Computed values

uncovered, distorted (100) face of TaN in its cubic phase, surface Ta atom (bonded to 5 N, and to F of the adsorbate; 0.6 Å below the adsorbate-free surface's top heavy atom; one of 4 alike) beside intact adsorbed MoF6, coverage 0.65 per nm² / r²SCAN+rVV10 (remark: the thin slab distorts; the surface is metastable, as it has a lower form; at best metastable, as a reacted form is lower) / Ta-N bond length (min) 2.17 Å / largest bond length d(Ta–N) 2.31 Å / Ta–F bond length to the adsorbate 2.06 Å